Simulation summary

Formula; Symmetry; Case; Theory; Result
BiNa₂SbSe₄; P2/m; -; r2SCAN; calculated min. direct gap 1.33 eV
RuTl₂O₆; P4₂/mnm; -; r2SCAN; "shear modulus of elasticity 40 GPa; Young's modulus of elasticity 110 GPa"
molybdenum diphosphide; Pm; -; PBEsol; "shear modulus of elasticity 65 GPa; Young's modulus of elasticity 161 GPa"
WV₅O₁₂; Cmmm; -; r2SCAN; "shear modulus of elasticity 116 GPa; Young's modulus of elasticity 299 GPa"
Zn2BeSe3; Cmc21; -; r2SCAN; volume 20.7 Å3/atom
Ge₅O₂₅As₆; R3̄; -; HSE06; calculated min. direct gap 4.81 eV
full-Heusler SnZrRu₂; -; -; r2SCAN; formation energy per atom -0.66 eV/atom
NbTaN₃; Pmmn; -; r2SCAN; "calculated density 10.24 g/cm^3; energy relative to competing phases 66 meV per atom; cohesive energy 6.93 eV/atom; Fermi-level density of states 0.21 per eV per atom"
(110) Cu₂NaCs₃Te₂S surface; Cmcm; -; r2SCAN; surface energy γ 0.14 J m⁻²
Ba2Bi2O5; P21/c; (100) surface; r2SCAN; surface energy γ 0.31 J m⁻²
MoTi₂B₆; P6/mmm; -; r2SCAN; magnetization M 0.00 μ_B/atom
Bi₂SeS₃; Cmc2₁; -; vdW-DF-cx; energy relative to competing phases 32 meV per atom